{"formula": "Nb₄N₄S₃O", "sg": "P1", "xc": "GGA-PBEsol", "remark": "doubtful: the cell and its end members may not have kept one structure", "energy relative to the composition-weighted average of NbNO and NbNS in their P21/c forms [meV atom⁻¹]": 72.38}